crystal & system & functional & remark & result \\
\hline
interstitial B at the Σ5 (310)[001] STGB in CaF2-type CoSi$_{2}$ & 1 solute atom per 0.89 nm² & r2SCAN meta-GGA & not checked against measurements; it's nearly two separate defects in one place; may depend strongly on the coverage; the host has moments that may be an artifact; the fracture surfaces are metastable & free-surface segregation energy from its most stable form, which pushes one Co off its site into an interstice, in bulk CoSi2 (negative if bound) (solute left where the cleavage finds it) -0.98 eV \\
interstitial C at the coincidence interface of Si-terminated CoSi2(111) with bcc Ta(110) & one solute atom per 1.22 nm², matched at 5:8 surface cells, rotated by 24.7°, Ta strained by 0.5% and -1.5% & r2SCAN meta-GGA & not checked against measurements; an idealized interface, with no sites tried inside the Ta; it's nearly two separate defects in one place; on the faces it's nearly two separate defects; the conductor would break within itself first & free-surface segregation energy from its most stable form, which pushes one Co off its site into an interstice, in bulk CoSi2 (negative if bound) (solute on the Ta fracture surface) -3.77 eV \\